formula; space group; functional; remark; CaPd2SiAs–CaPd2GeAs mixing energy (I4mm endmembers as reference) [meV atom⁻¹]
Ca2Pd4SiGeAs2; Amm2; SCAN; doubtful: it includes the strain energy of another functional's geometry; -1.647